Calculated properties

| compound | space group | method | result | experimental value |
|---|---|---|---|---|
| Pt2Sr2Sb | C2/c | r2SCAN+rVV10 | nearest-neighbour Pt–Sb distance 2.72 Å; nearest-neighbour Sr–Pt distance 3.15 Å | - |
| cobalt(II,III) oxide (Co3O4) | Fd-3m | HSE06 | largest absolute integrated magnetization in any Co atomic sphere 2.48 μB | ordered moment = 3.26 μB (spinel, for Co, 4.2 K, Co2+ on tetrahedral A sites) |